Computed values

scalar-relativistic ωB97M-V run on pair of neutral B and P atoms in vacuum, lowest electronic state obtained, classical binary collision, repulsive part of the potential only, energy in the centre-of-mass frame (remark: not checked against measurements) finished: MTCS at 100 eV = 1.77 Å², MTCS at 300 eV = 0.858 Å², MTCS at 1000 eV = 0.348 Å², MTCS at 3000 eV = 0.122 Å²